DFT results

With Meep, on r2SCAN+U with the gap of HSE06, we obtain for LiCuO2 [P21/c] (gap: HSE06, wavelength: 261, period: 106, width: 32, height: 158) a wire-grid polarizer extinction ratio at 261 nm of 22.4 dB and a wire-grid polarizer transmittance at 261 nm of 48 %.